{"formula": "Sb3InTe6", "sg": "R-3m", "case": "R-3m order with 17% unlike pairs", "xc": "MACE-MPA-0 (machine-learned potential)", "remark": "doubtful: it includes the strain energy of another functional's geometry", "ΔHf [eV atom⁻¹]": -0.19}
{"formula": "CdAg2C2O6", "sg": "P-3", "xc": "DFT (r2SCAN)", "remark": "doubtful: it includes the strain energy of another functional's geometry", "ΔHf [eV atom⁻¹]": -1.09}